Calculations on Mn5 Nb5 Si6 [P31m, No. 157] (external pressure of 4 GPa) with PBE yield a density of states within about 0.4 eV of the Fermi level of 0.795 states/eV per atom, a spin polarisation near the Fermi level of -6.05 % and a largest spin moment on one atom of 2.507 μB.
With r²SCAN, we obtain for Hf3 Nb1 O8 [P-4m2, No. 115] (remark: doubtful: the average over energy may be far from the value at the Fermi level itself, and can even change the other way) a density of states within about 0.4 eV of the Fermi level of 0.258 states/eV per atom.
With PBEsol, we obtain for Ti3Mo3C2N4 [P-3m1] a density of states within about 0.4 eV of the Fermi level of 0.457 states/eV per atom.
With LAK, we obtain for Hf1 O8 Ti2 W1 [Pm, No. 6] (remark: doubtful) a density of states within about 0.4 eV of the Fermi level of 0.398 states/eV per atom.
With r²SCAN, we obtain for N6 Nb1 Ta5 [Cm, No. 8] (-3% axial strain in the [010] direction) (remark: doubtful) a density of states within about 0.4 eV of the Fermi level of 0.100 states/eV per atom.
With PBE, we obtain for Ca1 Co2 Zn9 [P6/mmm, No. 191] a density of states within about 0.4 eV of the Fermi level of 0.565 states/eV per atom.
Calculations on C2 Mo1 Si1 [P63mc, No. 186] (ordered P3m1 structure with 50% unlike-atom pairs) with PBEsol yield a density of states within about 0.4 eV of the Fermi level of 0.502 states/eV per atom.
With PBEsol, we obtain for Nb1 O8 Zr3 [R-3m, No. 166] (external pressure of 2.5 GPa) (remark: doubtful) a density of states within about 0.4 eV of the Fermi level of 0.318 states/eV per atom.
With PBEsol, we obtain for C3 N5 Zr8 [C2/m, No. 12] (ordered C2/m structure with 29% unlike-atom pairs) a density of states within about 0.4 eV of the Fermi level of 0.277 states/eV per atom and an energy relative to the Cm order of 9.698 meV/atom.
With r2SCAN+D3(BJ), we obtain for W2TaReS8 [P-6m2] (+1% uniaxial strain along [11-20]) a density of states within about 0.4 eV of the Fermi level of 0.311 states/eV per atom, a spin polarisation near the Fermi level of 20.48 %, a largest spin moment on one atom of 0.465 μB, an energy relative to the unstrained cell of 0.922 meV/atom and a uniaxial stress, positive in tension of 1.655 GPa.
With revPBE, we obtain for VRu2IrO8 [Imm2] (at 10 GPa) a density of states within about 0.4 eV of the Fermi level of 0.514 states/eV per atom.
Calculations on Cr1 N1 [I4/mmm, No. 139] with PBEsol yield a density of states within about 0.4 eV of the Fermi level of 0.635 states/eV per atom and a largest spin moment on one atom of 2.065 μB. In experiments on Cr1 N1 (NaCl type), the ordered moment is 2.4 μB (for Cr, low temperature, neutron diffraction).